Simulation summary

Electrons in BaCl2·H2O (Pnma) was studied in r2SCAN+SOC, where its Seebeck coefficient at 900 K (doping 1e+18 per cm³) equals -597 μV/K, its Seebeck coefficient at 900 K (doping 1e+19 per cm³) equals -401 μV/K, its Seebeck coefficient at 900 K (doping 1e+20 per cm³) equals -220 μV/K and its Seebeck coefficient at 900 K (doping 1e+21 per cm³) equals -91 μV/K.

Within r2SCAN meta-GGA, AlHO$_{4}$Sr$_{3}$ (I4/mcm) (at 300 K) is found to have a frequency below which heat is carried (50%) of 78 cm-1 and a frequency below which heat is carried (90%) of 393 cm-1.

Electron transport in Ag$_{2}$BiLaO$_{2}$Se$_{2}$ (P4mm) was studied in r2SCAN+SOC (remark: The undoped crystal's own electrons and holes change the coefficient by 10 μV/K or more up to 10¹⁸ per cm³ at 600 K and up to 10¹⁹ at 900 K, and the second set's often at heavier doping and lower temperature too. Those values hang on the gap, and on giving electrons and holes the same relaxation time. r2SCAN usually makes a gap too narrow. HSE06 gives these bands a gap of 0.92 eV), where its Seebeck coefficient at 300 K (doping 1e+18 per cm³) equals -320 μV/K, its Seebeck coefficient at 300 K (doping 1e+19 per cm³) equals -139 μV/K and its Seebeck coefficient at 300 K (doping 1e+20 per cm³) equals -39 μV/K.

Sc2V2O7 (Fd-3m) was studied in r2SCAN+U, where its computed least direct gap equals 1.08 eV.

Cd$_{2}$HgMgS$_{4}$ (I$\bar{4}$2m) was studied in r2SCAN+SOC, where its undoped Seebeck coefficient (900 K) equals -597 μV/K.

ScIr3B4 (P63/m) was studied in r2SCAN+SOC (remark: The undoped crystal's own electrons and holes change the coefficient by 10 μV/K or more up to 10²¹ per cm³ at 300 K, up to 10²¹ at 600 K and up to 10²¹ at 900 K, and the second set's often at heavier doping and lower temperature too. Those values hang on the overlap, and on giving electrons and holes the same relaxation time. r2SCAN can close a real gap. HSE06 gives these bands no gap), where its undoped Seebeck coefficient (300 K) equals 27 μV/K, its undoped Seebeck coefficient (600 K) equals 26 μV/K and its undoped Seebeck coefficient (900 K) equals 13 μV/K.

ZnBr2 (I41/acd) was studied in r2SCAN+rVV10, where its rms displacement along one axis at 298 K (Zn) equals 0.156 Å and its rms displacement along one axis at 298 K (Br) equals 0.162 Å.

Within r2SCAN+SOC, electron transport in wurtzite BeSe is found to have a Seebeck coefficient at 300 K (doping 1e+18 per cm³) of -483 μV/K, a Seebeck coefficient at 300 K (doping 1e+19 per cm³) of -296 μV/K, a Seebeck coefficient at 300 K (doping 1e+20 per cm³) of -180 μV/K and a Seebeck coefficient at 300 K (doping 1e+21 per cm³) of -85 μV/K.